Simulation summary

With DD-PBE0 on HSE06 geometries, we obtain for N on Si's site next to a vacancy of Si in diamond cubic Si (Fd-3m) (charge 0, spin 1/2, about Cs symmetry, nucleus: Si with 3 Si at 2.36 to 2.48 Å, 3.65 Å from the atom with the most spin, mean of 2 alike) (remark: the isotropic part lacks core polarization) an A_iso(²⁹Si) of -40.5 MHz and a ²⁹Si dipolar hyperfine coupling T (A∥ = a_iso + 2T) of -2.51 MHz.